DFT results

Task: estimate the r2SCAN+D3(BJ) result for the Zn_Te× defect in ZnSb2Te [No. 160] (28 atoms/cell).
Answer: average outward movement of the atoms coordinating the defect site 0.076 Å and maximum change in position of a host atom 0.287 Å

Q: What does r2SCAN give for the N_C× defect in Zr2Hf2CN3 [No. 166] (32 atoms/cell)?
A: The average outward movement of the atoms coordinating the defect site is 0.009 Å and the maximum change in position of a host atom is 0.025 Å.

Task: estimate the r2SCAN result for the V_Rh× defect in Rh2FeS4 [No. 141] (28 atoms/cell).
Answer: average outward movement of the atoms coordinating the defect site 0.049 Å and maximum change in position of a host atom 0.085 Å

Task: estimate the r2SCAN result for the V_Zn× defect (14-fold site) in Zn3AgRh2 [No. 65] (24 atoms/cell).
Answer: average outward movement of the atoms coordinating the defect site -0.020 Å and maximum change in position of a host atom 0.095 Å

Q: What does r2SCAN+rVV10 give for the W_Mo× defect (site 1 of 2) in MoWS2Te2 [No. 6] (24 atoms/cell)?
A: The average outward movement of the atoms coordinating the defect site is -0.002 Å and the maximum change in position of a host atom is 0.013 Å.

Task: estimate the PBEsol result for the V_Ge× defect (site 1 of 4) in SnGe4S4Te [No. 8] (30 atoms/cell).
Answer: average outward movement of the atoms coordinating the defect site 0.016 Å and maximum change in position of a host atom 0.287 Å

Q: What does r2SCAN give for the V_Sr× defect in Al3GaAu4Sr2 [No. 115] (30 atoms/cell)?
A: The average outward movement of the atoms coordinating the defect site is -0.035 Å and the maximum change in position of a host atom is 0.162 Å.

Task: estimate the r2SCAN result for a neutral Ge vacancy (site 6 of 6) in Sn4Ge3 [P1] (28-atom cell).
Answer: average outward movement of the atoms coordinating the defect site -0.408 Å and maximum change in position of a host atom 0.532 Å

Q: What does r2SCAN give for the V_N× defect (site 5 of 8) in Al7InN8 [No. 6] (32 atoms/cell)?
A: The average outward movement of the atoms coordinating the defect site is -0.022 Å and the maximum change in position of a host atom is 0.120 Å.

Task: estimate the r2SCAN result for the V_Ga× defect in Ga2TaSr3O9 [No. 164] (30 atoms/cell).
Answer: average outward movement of the atoms coordinating the defect site 0.097 Å and maximum change in position of a host atom 0.157 Å

Task: estimate the r2SCAN result for the V_Hf× defect (next to 2 C and 1 N) in Hf8C3N2 [No. 12] (26 atoms/cell).
Answer: average outward movement of the atoms coordinating the defect site 0.081 Å and maximum change in position of a host atom 0.124 Å

Q: What does r2SCAN give for the V_Pt× defect in Zn3PtLa4 [No. 123] (32 atoms/cell)?
A: The average outward movement of the atoms coordinating the defect site is 0.017 Å and the maximum change in position of a host atom is 0.053 Å.

Task: estimate the r2SCAN result for the V_Rh× defect in RhAgGeS4 [No. 74] (28 atoms/cell).
Answer: average outward movement of the atoms coordinating the defect site 0.103 Å and maximum change in position of a host atom 0.138 Å

Task: estimate the r2SCAN result for the In_Te× defect in In2CuAgSe2Te2 [No. 5] (32 atoms/cell).
Answer: average outward movement of the atoms coordinating the defect site -0.066 Å and maximum change in position of a host atom 0.730 Å

Task: estimate the r2SCAN result for the Hf_Nb× defect in NbZr2HfN4 [No. 119] (32 atoms/cell).
Answer: average outward movement of the atoms coordinating the defect site -0.050 Å and maximum change in position of a host atom 0.055 Å

Task: estimate the r2SCAN result for the Au_Pt× defect in Au6PtMg [No. 12] (32 atoms/cell).
Answer: average outward movement of the atoms coordinating the defect site 0.028 Å and maximum change in position of a host atom 0.059 Å